Q: What does r2SCAN with half a core hole give for an O atom (of a hydroxyl; neighbours In at 2.17 Å (which has 5 O), Zn at 2.26 Å (6 O), In at 2.27 Å (5 O); H at 0.971 Å; 0.97 Å from the defect) at interstitial H (charge +1; as a hydroxyl; nearest metals In at 2.5 Å, In at 2.6 Å, Zn at 2.7 Å, In at 2.8 Å and Zn at 2.8 Å) in amorphous In-Ga-Zn oxide (In:Ga:Zn = 1:1:2) (1 eV broadening, energy scale calibrated to ZnO's measured peak) (remark: such values missed their lab check; a learned potential made the glass)?
A: The onset of the O K-edge absorption (where the cross-section reaches 0.25 Mb) is 533.34 eV, the centroid of the O K-edge absorption (over 528 to 548 eV) is 539.71 eV, the peak energy of the O K-edge absorption (1st of 2 peaks) is 535.6 eV and the peak energy of the O K-edge absorption (2nd of 2 peaks) is 540.0 eV.

Q: What does r2SCAN on HSE06 geometries give for a vacancy of N next to interstitial H in beta-Si3N4 in P63/m (charge +1, spin 1/2, on the N site with 3 Si at a mean 1.73 Å, about Cs symmetry, nucleus: Si with 3 N at 1.69 to 1.71 Å, 3.1 Å from the atom with the most spin) (remark: this charge is never the stable one; the isotropic part lacks core polarization)?
A: The isotropic ²⁹Si hyperfine coupling a is -234 MHz and the axial ²⁹Si hyperfine coupling b (A∥ = a + 2b) is -19.5 MHz.

Task: estimate the HSE06 result for a P dopant on a Si site (P$_{Si}$) in hafnon (hafnium silicate) (charge 0, spin 1/2, about C2 symmetry, nucleus: Hf with 8 O at 2.11 to 2.28 Å, 3.72 Å from the atom with the most spin, mean of 2 alike) (remark: this charge is never the stable one; the isotropic part lacks core polarization).
Answer: isotropic ¹⁷⁷Hf hyperfine coupling a 5.17 MHz and axial ¹⁷⁷Hf hyperfine coupling b (A∥ = a + 2b) 0.33 MHz

Q: What does LDA give for Pca21-phase HfO$_2$ with silicon on 3.12% of its cation sites and charge-uncompensated vacancies on 3.12% of its O sites (σ = 0, Hf$_{31}$SiO$_{62}$ SQS (one configuration), monodomain, direction 1 = longest axis, direction 3 = +P defined from the fluorite structure) (remark: not checked against measurements)?
A: The piezoelectric constant d33 is -3.7 pm/V, the piezoelectric constant d31 is -1.1 pm/V, the piezoelectric constant d32 is -1.4 pm/V, the piezoelectric constant d15 is -1.3 pm/V, the piezoelectric constant d24 is 8.4 pm/V and the piezoelectric constant d33,f of a clamped film (along c) is -4.59 pm/V.

Q: What does transition-state theory on CCSD(T)//PBE0-D3(BJ) give for the gas-phase reaction SiMe3(NC4H8) + NH3 → SiMe2(NH2)(NC4H8) + CH4 (NC4H8: pyrrolidino) (remark: not checked against measurements; the barrier from the reactants' complex may be much higher)?
A: The log10 of the rate per molecule in s⁻¹ under 100 Pa of the co-reactant (200 °C) is -21.7, the log10 of the rate per molecule in s⁻¹ under 100 Pa of the co-reactant (300 °C) is -17.6 and the log10 of the rate per molecule in s⁻¹ under 100 Pa of the co-reactant (400 °C) is -14.6.

Q: What does ωB97M-V/SMD//B3LYP-D4 give for the aqueous cleavage of the Si-O bond of SiF3-OSO2OH (a cluster model of SiO2 in sulfuric acid) by water (associative reaction in pure water with 3 more waters included explicitly) (remark: this method missed its lab check)?
A: The Gibbs energy of the reactant complex relative to the separated reactants (25 °C) is -54.0 kJ/mol, the Gibbs energy of the first transition state relative to the separated reactants (Si-O forms, 25 °C) is -41.8 kJ/mol, the Gibbs energy of the first intermediate relative to the separated reactants (adduct, 25 °C) is -58.4 kJ/mol, the Gibbs energy of the second transition state relative to the separated reactants (H transfer, 25 °C) is -43.2 kJ/mol, the Gibbs energy of the second intermediate relative to the separated reactants (adduct, 25 °C) is -72.6 kJ/mol and the Gibbs energy of the third transition state relative to the separated reactants (Si-O breaks, 25 °C) is -56.7 kJ/mol.

Task: estimate the RPBE//rev-vdW-DF2 result for an adlayer of atomic I on Al/Rh-terminated RhAl(110) (1.01 nm² cell) (remark: not checked against measurements; at best metastable in rev-vdW-DF2).
Answer: mean formation energy per adsorbate (8.9 per nm², against I2(g)) -0.47 eV

Q: What does a collision-limit estimate on PBE0-D3(BJ) give for the gas-phase reaction Ag(iPrCp) → Ag + iPrCp (remark: not checked against measurements)?
A: The log10 of an upper bound on the high-pressure rate constant in s⁻¹ (200 °C) is 1.9, the log10 of an upper bound on the high-pressure rate constant in s⁻¹ (300 °C) is 4.5 and the log10 of an upper bound on the high-pressure rate constant in s⁻¹ (400 °C) is 6.4.